Calculated properties

r2SCAN run on AgCu₂PSe₃S in Pmn2₁ finished: net magnetic moment μ = 0.00 Bohr magnetons per atom